- a-InGaZnO4 at a low density of 5.53 g/cm³, O atom (bonded to 1 In and 3 Ga; 3.56 Å from the defect) at interstitial H (charge -1; as a hydroxyl; nearest metals Zn at 2.4 Å, In at 2.5 Å, In at 2.5 Å, In at 2.6 Å and Ga at 2.9 Å): LAK on r²SCAN geometries (remark: such values missed their lab check; a learned potential made the glass; it may ionize in a larger cell; metals trap two of the electrons, and in HSE06 such forms are almost never as stable as charge +1) ¹⁷O QCC (C_Q) 3.67 MHz